Calculated properties

Calculations on a neutral Ga vacancy in Fe13 Ga3 (space group #38) (2b position, fractional coordinates (0.5, 0, 0.53), gallium-rich conditions) with DFT (r2SCAN) (remark: ends as Fe on Ga's site beside a vacancy of Fe) yield a defect formation energy of 1.46 eV.

With HSE06 + SOC, we obtain for In0.25Al0.4375Ga0.3125N/In0.3125Al0.6875N on ZnO(10−10) (remark: the electron barrier from the first layer into the second missed its lab check) an electron barrier from the first layer into the second of 0.068 eV.

With DFT (r2SCAN), we obtain for Al1 Ta1 V1 (space group #38) an energy above hull of 61 meV/atom.

Calculations on the 193Ir nuclear gamma resonance (NGR) spectrum of Ga2 Ir1 Ni2 Rh1 Ti2 (space group #115) with DFT (r2SCAN) yield a quadrupole splitting (Ir) of 0.12 mm/s, a field gradient Vzz (Ir) of 0.73 ×10²¹ V/m² and a field gradient's asymmetry (Ir) of 0.80.

With DFT (r2SCAN), we obtain for Au2 Co1 Zn8 (space group #71) a quadrupole coupling size (Au) of 151 MHz and a highest NQR line (Au) of 78.4 MHz.

Calculations on TiPd2Au (space group Pmmn) with DFT (r2SCAN) yield a field gradient Vzz (Au) of 19.6 ×10²¹ V/m², a field gradient's asymmetry (Au) of 0.47, a quadrupole coupling size (Au) of 259 MHz and a highest NQR line (Au) of 134 MHz.

With GW (G0W0@r2SCAN), we obtain for H4 Mg1 Ni1 Sr1 (space group #198) a computed least direct gap of 3.03 eV, a quasiparticle weight at valence top of 0.70, a quasiparticle weight at conduction bottom of 0.77, a computed band gap with spin-orbit coupling of 2.98 eV and a computed least direct gap with spin-orbit coupling of 3.02 eV.

With r2SCAN shifted to the HSE06 gap, we obtain for Tl2Ag(CO3)2 (space group C2/m) a refractive index at 589 nm of 1.72.

With hybrid DFT (HSE06), we obtain for C at the N position in indium mononitride (remark: further charges may be stable) a transition level above valence band (0/-1) of 0.54 eV and a transition level below conduction band (0/-1) of 0.13 eV.

With r2SCAN+U, we obtain for a randomly substituted solid solution of (FexRh1−x)2O3 (x = 0.25) (space group #167) a net spin moment of 0.00 μB/atom.

With r2SCAN + SOC, we obtain for Cr2 Mg2 O7 (space group #2) a magnetic anisotropy constant of 0.025 MJ/m³ and a magnetic anisotropy energy of 0.020 meV per magnetic atom.

With DFT (r2SCAN), we obtain for the 197Au nuclear gamma resonance (NGR) spectrum of As1 Au1 Sb2 (space group #166) a quadrupole splitting (Au) of -0.41 mm/s, a field gradient Vzz (Au) of -3.87 ×10²¹ V/m² and a field gradient's asymmetry (Au) of 0.00.

Calculations on As1 V5 (space group #65) with r2SCAN + SOC yield a magnetic anisotropy constant of 0.012 MJ/m³, a magnetic anisotropy energy of 0.0062 meV per magnetic atom and a spin magnetisation of 0.05 T.

With hybrid DFT (HSE06), we obtain for Sn at the Sb position in Sb1 Sc1 Se3 (space group #160) a transition level above valence band (0/-1) of 0.01 eV and a transition level below conduction band (0/-1) of 1.23 eV.

With r2SCAN + SOC, we obtain for PbO (space group Pnma) a undoped Seebeck coefficient (a, 900 K) of -492 μV/K, a undoped Seebeck coefficient (b, 900 K) of -984 μV/K and a undoped Seebeck coefficient (c, 900 K) of -985 μV/K.

With DFT (r2SCAN), we obtain for Pt1 Rh1 Zr4 (space group #65) a field gradient Vzz (Pt) of -15.8 ×10²¹ V/m² and a field gradient's asymmetry (Pt) of 0.05.

Calculations on Fe1 Ga1 Li2 O4 (space group #10) with r2SCAN + SOC yield an orbital moments (spins along b, Fe) of 0.015 μB and an orbital moments (spins along [−0.10 0 1], Fe) of 0.016 μB.

With r2SCAN + SOC, we obtain for MnPd2Zn (space group P4/mmm) an orbital moments (spins along c, Mn) of 0.012 μB, an orbital moments (spins along c, Pd) of 0.017 μB, an orbital moments (spins along a, Mn) of 0.010 μB and an orbital moments (spins along a, Pd) of 0.017 μB.

Calculations on ZrNbMn2 (space group P4/mmm) with r2SCAN + SOC yield a magnetic anisotropy constant of -0.29 MJ/m³ and a magnetic anisotropy energy of -0.064 meV per magnetic atom.

With r2SCAN + SOC, we obtain for Co5 Pt1 Sc6 (space group #65) a magnetic anisotropy constant of 0.53 MJ/m³ and a magnetic anisotropy energy of 0.13 meV per magnetic atom.

With DFT (r2SCAN), we obtain for Au1 Ba1 Zn1 (space group #12) a quadrupole coupling size (Au) of 247 MHz and a highest NQR line (Au) of 126 MHz.

With DFT (r2SCAN), we obtain for KEr(SO4)2 (space group P21/c) (at 300 K) a lattice thermal conductivity (a) of 1.3 W/(m K), a lattice thermal conductivity (b) of 0.87 W/(m K) and a lattice thermal conductivity (c) of 1.0 W/(m K).

Calculations on Ni3Pt (space group I4/mmm) with DFT (r2SCAN) yield a field gradient Vzz (Pt) of 0.04 ×10²¹ V/m² and a field gradient's asymmetry (Pt) of 0.00.

With r2SCAN + SOC, we obtain for electron transport in barium cyanate (space group #167) a highest power factor over relaxation time (300 K) of 8.6 ×10¹⁰ W/(m K² s), a highest power factor over relaxation time (600 K) of 12 ×10¹⁰ W/(m K² s) and a highest power factor over relaxation time (900 K) of 13 ×10¹⁰ W/(m K² s).

With DFT (r2SCAN), we obtain for Ca5 F2 N4 Ta1 (space group #38) a cohesive energy with spin-orbit coupling of 5.19 eV/atom.

Calculations on AuSn2As3 (space group Cc) with r2SCAN+rVV10 yield a field gradient Vzz (Au) of 9.97 ×10²¹ V/m², a field gradient's asymmetry (Au) of 0.77, a quadrupole coupling size (Au) of 132 MHz and a highest NQR line (Au) of 72.2 MHz.

Calculations on F7 Hg1 K3 (space group #8) with DFT (r2SCAN) yield a field gradient Vzz (Hg) of 4.69 ×10²¹ V/m², a field gradient's asymmetry (Hg) of 0.43, a quadrupole coupling size (Hg) of 43.9 MHz and a highest NQR line (Hg) of 22.6 MHz.

Calculations on As1 Cd1 Fe2 O4 (space group #15) with r2SCAN+U shifted to the HSE06 gap yield an onset of direct absorption at 10 per μm of 0.93 eV and a direct absorption at 589 nm of 19 per μm.

With DFT (r2SCAN), we obtain for Ag2 Li2 S4 Ti1 (space group #121) a rms displacement at 298 K (Li, c) of 0.150 Å, a rms displacement at 298 K (Li, perpendicular to c) of 0.173 Å, a rms displacement at 298 K (Ag, c) of 0.201 Å, a rms displacement at 298 K (Ag, perpendicular to c) of 0.153 Å, a rms displacement at 298 K (Ti, c) of 0.110 Å and a rms displacement at 298 K (Ti, perpendicular to c) of 0.088 Å.

Calculations on Au1 Co1 Zr3 (space group #12) with DFT (r2SCAN) yield a field gradient Vzz (Au) of 4.82 ×10²¹ V/m² and a field gradient's asymmetry (Au) of 0.61.

Calculations on Br2 Cl6 Na1 (space group #15) with r2SCAN+rVV10 yield a nearest neighbours (Cl–Cl) of 2.01 Å, a nearest neighbours (Br–Cl) of 2.27 Å and a nearest neighbours (Na–Cl) of 2.76 Å.

With DFT (r2SCAN), we obtain for Ba1 Ni1 S3 Ta1 (space group #11) a nearest neighbours (Ni–S) of 2.16 Å, a nearest neighbours (Ta–S) of 2.45 Å and a nearest neighbours (Ba–S) of 3.09 Å.